1. junction between AgNb0.5Sb0.5O3 and K0.5Ag0.5Ta0.5Nb0.5O3, pseudomorphic on AgNb0.5Sb0.5O3(001): a dielectric-dependent hybrid + SOC (remark: this method failed a lab check: barrier for electrons) electron barrier from the first layer into the second -0.500 eV
2. junction between Al0.9375Ga0.0625As0.4375Sb0.5625 and In0.5625Al0.4375As, pseudomorphic on InP(001): HSE06 + SOC electron barrier from the first layer into the second -0.505 eV, hole barrier from the first layer into the second 0.315 eV, computed first layer's gap 1.483 eV, computed second layer's gap 1.293 eV